Computed values

Within TASK on r2SCAN geometries, anatase TiO2 (I41/amd) with a 1.56% Ta fraction on the Ti sublattice (4.6×10²⁰ cm⁻³) (periodic dopants in charge state q = 0, undoped lattice parameters from r2SCAN, w/o SOC) (remark: not checked against measurements) is found to have a M_rms·V_cell for dopant scattering of electrons (q = 0.66 Å⁻¹, states 0.12 eV from Ec) of 6 eV Å³. Within HSE06 on r2SCAN geometries, AlP (F-43m) with 6.25% of the P atoms replaced by Te (1.5×10²¹ cm⁻³) (periodic dopants in charge state q = 0, undoped lattice parameters from r2SCAN, w/o SOC) (remark: not checked against measurements) is found to have a M_rms·V_cell for dopant scattering of electrons (q = 1.15 Å⁻¹, states 0.00 eV from Ec) of 100 eV Å³. Within LAK on r2SCAN geometries, crystalline GaAlAs2 (P-4m2) with 6.8×10²⁰ cm⁻³ of Te impurities at 3.12% As-site occupancy (ordered alloy, periodically repeated neutral dopants, lattice constants fixed at the undoped r2SCAN values, no SOC) (remark: not checked against measurements) is found to have a M_rms·V_cell for dopant scattering of electrons (q = 1.11 Å⁻¹, states 0.00 eV from Ec) of 16 eV Å³. Within LAK on r2SCAN+rVV10 geometries, 2H-WSe2 (P63/mmc) with O on 2.08% of the Se sites (6.7×10²⁰ cm⁻³) (bulk layered crystal, periodic array of neutral dopants, at the undoped r2SCAN+rVV10 lattice, no spin-orbit coupling) (remark: not checked against measurements) is found to have a M_rms·V_cell for dopant scattering of electrons (q = 0.64 Å⁻¹, states 0.01 eV from Ec) of 22 eV Å³. zirconium-doped cubic SrTiO3 (space group Pm-3m), 12.5% Ti-site substitution, 2.1×10²¹ cm⁻³ (periodic dopants in charge state q = 0, undoped lattice parameters from r2SCAN, w/o SOC) was studied in HSE06 on r2SCAN geometries (remark: not checked against measurements; forms that distort the whole host were lower), where its M_rms·V_cell for dopant scattering of electrons (q = 0.80 Å⁻¹, states 0.09 eV from Ec) equals 78 eV Å³. Within HSE06 on r2SCAN geometries, InAs (F-43m) with 6.25% of the As atoms replaced by Sb (1.1×10²¹ cm⁻³) (ordered doping with neutral centers, lattice parameters constrained to undoped r2SCAN+rVV10 values, excluding spin-orbit coupling) (remark: not checked against measurements) is found to have a M_rms·V_cell for dopant scattering of electrons (q = 1.03 Å⁻¹, states 1.19 eV from Ec) of 48 eV Å³.